Simulation summary

With r²SCAN, we obtain for orthorhombic C5 Ti2 W3 in Amm2 (remark: doubtful) an electron-phonon coupling constant λ of 1.231 and an electrons' mean free path at 300 K of 1.236 nm.

With GGA-PBEsol, we obtain for orthorhombic ordered Ti0.5Zr0.5B in Amm2 an electron-phonon coupling constant λ of 0.394 and an electrons' mean free path at 300 K of 4.308 nm.